Rb4ZrSe4 in P-43m, -2% biaxial strain in the (110) plane; DFT (PBEsol) (remark: doubtful); electron band mass 1.02 mₑ
PbCdTe2 in Cm; rev-vdW-DF2 (remark: doubtful); electron band mass 0.48 mₑ
MgSnZn2O4 in Cm, under uniaxial strain of +1.5% in the [001] direction; DFT-LDA; electron band mass 0.22 mₑ
ZrGeO4 in P-4m2; DFT (PBEsol); electron band mass 0.23 mₑ